Computed values

crystal & symmetry & method & remark & result \\
\hline
PtRuCu2Al6 & P3m1 & PBEsol & - & calculated band gap 0.00 eV \\
C2Cl4N3P & Cmcm & TASK & doubtful & hole mass (harmonic mean over directions) 2.543 m_e \\
Mg2CdHgSe4 & I-42m & PBEsol & - & bulk modulus 50 GPa \\
rhombohedral AISe & R-3m, rhombohedral & r2SCAN & - & density of states within about 0.2 eV of the Fermi level 0.211 states/eV per atom; mean Fermi velocity 3.524 10⁵ m/s \\